DFT results

Crystal	Space group	System	Method	Remark	Result
TiPtSe4	C2/m	-	PBE+D3(BJ)	-	density of states within about 0.4 eV of the Fermi level 0.400 states/eV per atom; Drude plasma energy (mean over directions) 1.723 eV; resistivity times mean free path, ρλ (mean over directions) 59.52 10⁻¹⁶ Ω m²
L10 MnGa	P4/mmm	substitutional molybdenum impurity at the manganese site (Mo(Mn)), 12.5% Mo doping, +1.5% biaxial strain in the (001) plane	DFT-PBEsol	-	density of states within about 0.4 eV of the Fermi level 0.580 states/eV per atom; spin polarisation near the Fermi level -19.41 %; net spin moment of the cell 17.88 μB; largest spin moment on one atom 2.533 μB
Th2Zn	I4/mcm	Cd substituting for Zn, 25% Cd	WC	-	density of states within about 0.4 eV of the Fermi level 1.172 states/eV per atom
Zr3CN2	P6322	-	DFT-PBEsol	-	density of states within about 0.4 eV of the Fermi level 0.310 states/eV per atom; shear modulus (Hill average) 156.8 GPa; Young's modulus (Hill average) 389.5 GPa; highest zone-centre vibration of the computed cell 683.7 cm⁻¹; energy of mixing from ZrN and ZrC in the P63/mmc structure 9.994 meV/atom
CsHg2	Fd-3m	-	WC	doubtful	density of states within about 0.4 eV of the Fermi level 0.676 states/eV per atom
Ti7CN6	R-3m	O substituting for N (site 2 of 3), 16.7% O	DFT-PBEsol	-	density of states within about 0.4 eV of the Fermi level 0.411 states/eV per atom
TiMo3CN3	P3m1	substitutional boron impurity at the nitrogen site (B(N)) (site 2 of 6), 16.7% B doping	DFT (LDA)	-	density of states within about 0.4 eV of the Fermi level 0.480 states/eV per atom
NbMoS3Se	P3m1	-	optB88-vdW	-	density of states within about 0.4 eV of the Fermi level 0.362 states/eV per atom